Compound; Space group; System; Functional; Remark; Result
elementary step CH₃CH₂I* + * → C₂H₅* + I* on Ru(0001); -; -; rev-vdW-DF2; further bonds break past the saddle; "C-I bond length in the transition state (breaking bond) 2.59 angstrom; magnitude of the TS imaginary frequency with the slab atoms held fixed 97 1/cm; net charge on the adsorbate at the saddle point (Bader partitioning) 0.01 e; ΔZPE‡ (forward) -0.09 eV"
Sc₃SnC; Pm3̄m, cubic; r²SCAN geometry; PBEsol + Boltzmann transport with a constant relaxation time; the same calculation in r2SCAN missed its lab check on Hall coefficients for a constant mean free path; low-field Hall coefficient R_0 at T = 295 K -4.36 ×10⁻¹⁰ m³/C
MgO; Fm-3m; Y on Mg's site; HSE06; "a lower state may be missing; a further charge may be stable; this method missed its lab check"; "most positive thermodynamically stable charge state 1 e; lowest stable charge state 0.00 e"
the aqueous equilibrium [Ga(C6H5N3)(H2O)5]³⁺ ⇌ [Ga(C6H5N3)(OH)(H2O)4]²⁺ + H⁺; -; ligand, in any protonation state: benzotriazole; PBE0-D3(BJ)/SMD//B3LYP-D4 with 12 explicit outer waters; "the same calculation in ωB97M-V/SMD missed its lab check; the method's mean absolute error on like measurements is 2.2 log units"; −log K_a at 25 °C 0.4
gaseous MoO2H2⁺; -; doublet, rearranged, cation of: dihydridodioxomolybdenum; ωB97X-D3(BJ); -; "minimum internuclear distance r_min(Mo–O) 1.619 angstrom; minimum internuclear distance r_min(Mo–H) 1.663 angstrom"
the gas-phase abstraction PtF6 + CH3 → PtF5 + CH3F; -; -; transition-state theory with Eckart tunneling on PW6B95-D3(BJ)//ωB97X-D3(BJ); "not checked against measurements; spin-contaminated; part of the path wasn't followed, so the barrier may be higher; overstated, as the saddle lies below the reactants; the pair may be trapped as a complex; strong spin-orbit coupling is left out"; "log10(k_∞/cm³ molecule⁻¹ s⁻¹) at 100 °C -9.2; log10(k_∞/cm³ molecule⁻¹ s⁻¹) at 200 °C -9.2; log10(k_∞/cm³ molecule⁻¹ s⁻¹) at 300 °C -9.1; log10(k_∞/cm³ molecule⁻¹ s⁻¹) at 400 °C -9.1"
Cl₂ on a β-Si₃N₄(0001) substrate with OH and NH areal densities of 6.0 and 6.0 nm⁻², respectively; -; adsorbed as the whole molecule, 0.67 per square nanometre; r²SCAN+rVV10; "not checked against measurements; the surface is metastable, as it has a lower form"; E_ad (negative values indicate attraction to the surface) -0.38 eV
replacement of H₂O in [YF₃(H₂O)₄] by F⁻ to form [YF₄(H₂O)₃]⁻ in aqueous solution; -; -; r²SCAN-D4/SMD//B3LYP-D4 with 12 explicit outer waters; "the same calculation in ωB97M-V/SMD missed its lab check; the method's mean absolute error on like measurements is 1.9 log units"; log10 of the association constant at 25 °C 2.2
W (110), bare; -; "H2O adsorbed on a full inhibitor layer of acetic acid (bound by AcOH → C2H3O2* + ½ H2; 7.4 per nm²), cell footprint 1.48 nm²"; rev-vdW-DF2//r²SCAN+rVV10; r2SCAN+rVV10 missed its lab check on layers' densities and losses; ΔE_ads for the molecularly adsorbed state (negative = stable) -0.16 eV
TiO₂:La (rutile, 4 La_Ti + 2 V_O in 8 f.u.); -; lowest arrangement found, stress-free, space group Cc, the ideal rutile cell's axes a ≤ b; PBEsol; "the same calculation in PBEsol on the r2SCAN+rVV10 structure missed its lab check; the rutile cell is probably only metastable; the rutile cell is partly reconstructed"; "aa component of the electronic dielectric tensor 4.91; high-frequency dielectric constant along b 4.91; cc component of the high-frequency dielectric tensor ε_∞ 5.17"
hydrogen-occupied oxygen vacancy (one H) in a-In-Ga-Zn-O, metal atomic ratio In:Ga:Zn = 4:1:1; -; mean over 4 sites with 2 In + 1 Ga + 1 Zn around the site; HSE06; "a learned potential made the glass; not checked against measurements; in r2SCAN it would probably ionise first at some sites"; min. hopping barrier (single hop), H moving among metals, charge state +1 0.93 eV
extra lithium atom in phosphosilicate glass with a 1:8 P-to-Si ratio; -; q = +1, mean over supercells; PBEsol on r²SCAN geometries; "not checked against measurements; the glass is a bond-switching model"; overall barrier to travel 10 Å from the most stable position 0.79 eV
adsorbate-free InP(110); -; "reaction AsH3(g) → AsH2* + H* (dissociative adsorption; AsH2 goes to the In atom and H to the P atom) at two top atoms that surface each other across a trough (bare In and bare P), calculated in a cell of 1.47 square nanometers"; r²SCAN+rVV10; -; "TS bond length of the new As-In bond 2.70 angstrom; TS bond length of the new H-P bond 1.71 angstrom; TS bond length of the scissile As-H bond 1.84 angstrom; lower limit on ν_i of the TS imaginary mode 640 1/cm"
NH₃ on clean amorphous Al₂O₃; -; adsorbed as the whole molecule, 0.90 per square nanometre; r²SCAN+rVV10; one small patch, and a learned potential made the glass; "surface distortion energy 0.30 eV; distortion energy of the adsorbate, E_dist,ads 0.00 eV; E_int between the deformed adsorbate and surface -1.91 eV; nonlocal dispersion contribution to the adsorption energy -0.09 eV; zero-point energy change upon adsorption (ΔZPE) 0.13 eV; highest normal-mode wavenumber of the adsorbate in the harmonic approximation 3569 1/cm"
hydroxylated wurtzite ZnO(0001) surface with 5.6 OH per nm² in bridge sites; -; "Cl atom (bonded to Mo, and to Zn of the surface; Cl-Mo 2.48 Å, Cl-surface Zn 2.42 Å) of intact adsorbed MoO2Cl2, areal coverage of 0.92 per square nanometer"; r²SCAN ΔSCF on r²SCAN+rVV10 geometries; "its lab check passed, but had no case like this; the slab has an unscreened polarization field; partly dissociated, with a bond stretched by over 18%; the slab's own field lowers the top's lines by roughly 0.2 eV against the substrate's; a bond of the surface opens"; binding energy E_b of the chlorine 2p3/2 level with respect to the vacuum level of the surface without adsorbates (calibrated to one measured line) 202.45 eV
the reaction MoO(OH)* + H* → MoO* + H2O* on Mo/Si-terminated tetragonal MoSi2(110); -; -; r²SCAN+rVV10//rev-vdW-DF2; this method puts whole depositions too far uphill; reaction energy at infinite separation of the adsorbed species 1.57 eV
the gas-phase dissociative ionization e⁻ + BCl2(OEt) → BCl2 + OEt⁺ (rearranged) + 2 e⁻; -; -; CCSD(T)//ωB97X-D3(BJ); not checked against measurements; thermodynamic threshold energy at 0 K 12.18 eV
silicon and tin co-doped HfO₂, monoclinic P21/c polymorph, 3.12% and 3.12% of cation sites respectively; -; zero external stress, random alloy modelled by one Hf₃₀SiSnO₆₄ SQS; LDA; not checked against measurements; "minimum pseudocubic lattice parameter 5.037 angstrom; second-longest pseudocubic lattice parameter 5.106 angstrom; longest edge of the pseudocubic cell 5.235 angstrom"
rutile TiO2 with 1 N for O and 1 F for O in 16 formula units; -; lowest arrangement found, stress-free, space group Fmm2, the ideal rutile cell's axes a ≤ b; PBEsol; not checked against measurements; "a 4.603 angstrom; cell parameter along the b axis 4.603 angstrom; unit cell parameter c 2.947 angstrom; V/f.u. 31.22 Å³; largest cell-angle deviation Δθ_max from 90° 0.6 deg"
isolated slab with 3 metal-atom layers built from bulk P21/c Hf₀.₅Zr₀.₅O₂ in the (1̄11) orientation; -; 4 H₂O adsorbed on each side of the slab per 44 Å² cell, alternating Hf and Zr cation planes; r²SCAN+rVV10; "not checked against measurements; some molecules are loosely bound and turn easily; sensitive to the arrangement of H"; "vacuum-level difference ΔE_vac between the two sides (absolute value) 0.02 eV; ionisation energy change ΔIE from the bare film (bulk band-edge reference, two-face average) -1.64 eV"
outward diffusion of N at the Rh(111) surface; -; 1.8 N atoms/nm², from its most stable site up to 2.15 Å deep to that on the surface; r²SCAN+rVV10 + harmonic transition-state theory on rescaled rev-vdW-DF2 geometries and vibrations; the slab may have a lower magnetic state; "log₁₀ rate constant (s⁻¹) at 200 °C 11.9; log₁₀ rate constant (s⁻¹) at 300 °C 12.1; log₁₀ rate constant (s⁻¹) at 400 °C 12.3"
otherwise clean Ge(001)-2×1 with an in-plane strain of −1.5%; -; reaction H* + H* → H2(g) (recombinative desorption) at neighbouring atoms of two dimers in one row (Ge-H and Ge-H), cell cross-section 2.48 nm² parallel to the surface; HSE06-D3(BJ)//r²SCAN+rVV10; not checked against measurements; "reaction energy with products at infinite separation 0.93 eV; ΔE(ads. products), pre-desorption reaction energy 0.83 eV; energy of desorption of the gaseous product 0.10 eV"
amorphous In-Ga-Zn oxide (In:Ga:Zn = 3:1:1); -; "O atom (bonded to 2 In and 1 Ga; to 3 In without the defect; 3.32 Å from the defect) at interstitial H (charge -1; as a hydroxyl; nearest metals Ga at 2.3 Å, In at 2.5 Å, In at 2.5 Å, In at 2.8 Å and Ga at 2.9 Å)"; LAK on r²SCAN geometries; "such values missed their lab check; a learned potential made the glass; it may ionize in a larger cell; metals trap two of the electrons, and in HSE06 such forms are almost never as stable as charge +1; includes a lasting rearrangement of the glass; the sign means little, as η is near 1"; NQCC C_Q for ¹⁷O 1.42 MHz
polar Pca2₁ HfO₂ containing Sr on 3.12% of cation sites together with compensating O-site vacancies on 1.56% of O sites; -; unstressed, one Hf₃₁SrO₆₃ SQS, +P to −P along the lowest unconstrained path located, 32 f.u. switched; r²SCAN+rVV10; -; "V/N_cation at the transition state 33.10 Å³; calculated VBM–CBM gap (at the transition state) 4.32 eV"
HfSiO₄ (hafnium orthosilicate); I4₁/amd, tetragonal; interstitial C; r²SCAN with HSE06 band edges; a lower state may be missing; "most positive thermodynamically stable charge state 4 e; lowest stable charge state -2 e"
gas-phase reaction Te(NEtMe)2 + NH3 → Te(NH2)(NEtMe) + HNEtMe; -; -; transition-state theory on ωB97M-V//PBE0-D3(BJ); "not checked against measurements; the barrier from the reactants' complex may be much higher"; "log10 of the effective first-order rate constant in s⁻¹ for 100 Pa of coreactant at 200 °C -6.6; log10 of the effective first-order rate constant in s⁻¹ for 100 Pa of coreactant at 300 °C -5.0; log10 of the effective first-order rate constant in s⁻¹ for 100 Pa of coreactant at 400 °C -3.9"
amorphous SiO2 with 4.1 OH per nm²; -; "C atom (in C4H12NSi; bonded to 3 H and C; one of 2 alike) of the adsorbed product of the step O-H* + SiH2(NEt2)2 → O-SiH2(NEt2)* + HNEt2, coverage 0.69 per nm²"; PBEsol ΔSCF on r²SCAN+rVV10 geometries; "not checked against measurements; one small patch, and a learned potential made the glass; the surface is metastable, as it has a lower form; the product may have lower forms"; core-level C 1s binding-energy shift (relative to C bonded to 3 H and C in gaseous SiH2(NEt2)2) -0.10 eV
OH-terminated amorphous TiO₂ (4.1 OH nm⁻²); -; "MoCl5 adsorbed on a full inhibitor layer of aniline (bound by aniline + OH* → C6H6N* + H2O; 2.7 per nm²), less one molecule per cell,, cell footprint 1.46 nm²"; r²SCAN+rVV10; one patch of a glass that a learned potential made; "d_min(Cl_molecule–Ti_surface) 2.41 angstrom; shortest molybdenum–nitrogen distance, from the molecule to an inhibitor 2.06 angstrom; precursor Mo height above the top non-hydrogen atom of the undisturbed layer -1.6 angstrom; adsorbate net charge from Bader analysis -0.45 e"
non-crystalline SiO₂ on the (2̄01) plane of beta-phase Ga₂O₃; -; "O atom (bonded to 1 Si at 1.66 Å and 3 Ga at 2.21 to 2.27 Å; 1.0 Å into the β-Ga2O3 from the interface) in a stack"; r²SCAN ΔSCF on HSE06 geometries; "atoms' shifts narrowly missed their lab check; one small model of the interface"; O 1s CLS vs. the average BE in the β-Ga₂O₃ interior 0.46 eV
gaseous SiCl3(OSiMe3); -; name: trichloro(trimethylsiloxy)silane; binary-encounter-Bethe (BEB) theory on Hartree-Fock orbitals with an ωB97M-V threshold; not checked against measurements; "σ_ion (total, electron impact, 12 eV) 0.314 Å²; σ_ion (total, electron impact, 15 eV) 1.95 Å²; σ_ion (total, electron impact, 20 eV) 7.45 Å²; σ_ion (total, electron impact, 30 eV) 15.5 Å²; σ_ion (total, electron impact, 50 eV) 22.2 Å²; σ_ion (total, electron impact, 70 eV) 23.7 Å²"
gaseous LuOF; -; name: fluorooxolutetium; binary-encounter-Bethe (BEB) theory on Hartree-Fock orbitals with an ωB97M-V threshold; "not checked against measurements; Hartree-Fock's electronic state may differ from DFT's"; "σ_ion (total, electron impact, 70 eV) 7.36 Å²; σ_ion (total, electron impact, 100 eV) 7.56 Å²; σ_ion (total, electron impact, 200 eV) 6.70 Å²; σ_ion (total, electron impact, 500 eV) 4.53 Å²; σ_ion (total, electron impact, 1000 eV) 3.01 Å²"
MoC; P-6m2; dissolved Co, rich limits set by the pure elements or spontaneous vacancies, ignoring other compounds; PBEsol on r²SCAN geometries; the same calculation in r2SCAN missed its lab check; "equilibrium activation energy for diffusion by the Mo vacancy mechanism, relative to its most stable site (Mo-rich limit) 9.04 eV; equilibrium E_a for C-vacancy-assisted diffusion from the ground-state site, Mo-rich 5.44 eV; equilibrium E_a for Mo-vacancy-assisted diffusion from the ground-state site, C-rich 8.59 eV; equilibrium activation energy for diffusion by the C vacancy mechanism, relative to its most stable site (C-rich limit) 6.79 eV"